{"formula": "ZrCuGa", "sg": "Pnma", "case": "(010)-oriented surface, 6.2 Å slab", "xc": "DFT (PBEsol)", "DOS within ~0.2 eV of E_F [states/eV per atom]": 0.920}
{"formula": "La3Co2Si2N3", "sg": "I4/mmm", "case": "(100)-oriented surface, 3.8 Å slab", "xc": "DFT (PBEsol)", "remark": "doubtful", "DOS within ~0.2 eV of E_F [states/eV per atom]": 0.529}
{"formula": "Bi4Sb2SeTe8", "case": "neutral Bi vacancy (next to 2 Se and 4 Te) in a sheet, 30-atom cell, from the pure elements", "xc": "PET-OMat-S (machine-learned potential)", "remark": "doubtful: the cell, or its vacuum, may be too small for this result", "ΔE_f [eV]": 1.49}
{"formula": "Pt5Se9Te", "sg": "P1", "case": "Fe replacing Pt (site 5 of 5), substituted fraction x = 1/10", "xc": "rVV10", "DOS within ~0.4 eV of E_F [states/eV per atom]": 0.341, "spin polarization near the Fermi level [%]": -20.75, "M_tot per cell [μB]": 0.931, "maximum local spin moment [μB]": 1.001}
{"formula": "GaAl2As3", "sg": "Pmn2_1", "case": "(100)-oriented surface, 8.0 Å slab", "xc": "DFT-LDA", "theoretical direct gap E_g,dir [eV]": 1.369}
{"formula": "Mo2Sb3", "sg": "C2/m", "xc": "r2SCAN meta-GGA", "ΔH_f [eV atom⁻¹]": 0.01}
{"formula": "RbCrSe2", "sg": "R3m", "case": "neutral Cu interstitial, supercell of 28 atoms", "xc": "PBEsol+DMFT", "maximum dynamically screened moment of a d shell in the paramagnetic state [μB]": 3.471, "largest instantaneous d-shell magnetic moment [μB]": 3.644}
{"formula": "ScPdAu4", "sg": "C2/m", "case": "(010) surface, 17.3 Å film", "xc": "DFT (PBEsol)", "DOS within ~0.2 eV of E_F [states/eV per atom]": 0.420}